Calculated properties

formula & system & method & remark & result \\
\hline
α-cristobalite SiO2(101) with 4.9 single silanols per nm² & band of the rock of CH3 bonded to C (mixed with the bend of CH bonded to two C and Hf; the higher in wavenumber of 2 such; 3 modes per cell) at the reacting site after the step O-H* + Hf(MeCp)2Me(OMe) → O-Hf(MeCp)2(OMe)* + CH4, 1.6 nm² cell & PBEsol & such values missed their lab check in r2SCAN+rVV10; the product may have lower forms & mean harmonic wavenumber weighted by IR intensity 1007 cm⁻¹ \\
Si(001)(2×1)-H & band of the rock of SiH2 bonded to two Si (the lower in wavenumber of 2 such; one mode per cell) at the reacting site before the step H* + H* → H2(g) (with both atoms from the first of two neighbouring top atoms that aren't dimerised (SiH-H and SiH-H); each site atom also has an outer H), 2.4 nm² supercell & PBEsol & less sure, as it couples to atoms that were held & harmonic frequency ω 356 cm⁻¹ \\